Simulation summary

compound	case	method	remark	segregation energy from the film's middle (negative if favorable) [eV per Al]
slab model of the monoclinic ZrO<sub>2</sub> (-111) surface (P21/c, free-standing, 6 cation layers)	2×1 lateral cell (89 Å²), no adsorbates, 2 substitutional Al at Zr sites and 1 V_O, dopants in the subsurface cation layer	LDA on r2SCAN+rVV10 geometries	the same calculation in r2SCAN+rVV10 missed its lab check	-0.304